{"formula": "wurtzite AlN", "sg": "P6₃mc, No. 186", "case": "B(Al)-Be(Al) complex, charge 0, spin 1/2, about C1 symmetry, nucleus: Al with 4 N at 1.88 to 1.93 Å, 4.3 Å from the atom with the most spin", "xc": "HSE06", "e²qQ/h of ²⁷Al [MHz]": 2.36, "electric field gradient asymmetry parameter": 0.79, "Voronoi spin population of the atom [electrons]": 0.010, "spin-up minus spin-down s occupation in the atom's PAW sphere [electrons]": 0.001, "atomic p spin population ρ_p (PAW sphere) [electrons]": 0.006, "d-orbital spin population in the atom's PAW sphere [electrons]": 0.002}
{"formula": "α-Al2O3", "sg": "R-3c", "case": "La on Al's site next to Y on Al's site, charge -1, spin 1/2, about C1 symmetry, nucleus: Al with 6 O at 1.80 to 1.99 Å, 4.72 Å from the atom with the most spin", "xc": "r²SCAN on HSE06 geometries", "e²qQ/h of ²⁷Al [MHz]": -5.60, "Voronoi spin population of the atom [electrons]": 0.009}
{"formula": "cubic Y2O3", "sg": "Ia-3", "case": "Al on Y's site next to Zr on Y's site, charge 0, spin 1/2, on the Y site with 6 O at a mean 2.28 Å and the Y site with 6 O at a mean 2.28 Å, about C1 symmetry, nucleus: Al with 4 O at 1.82 to 1.86 Å, part of the defect, 3.26 Å from the atom with the most spin", "xc": "r²SCAN on HSE06 geometries", "e²qQ/h of ²⁷Al [MHz]": -10.0, "Voronoi spin population of the atom [electrons]": 0.009}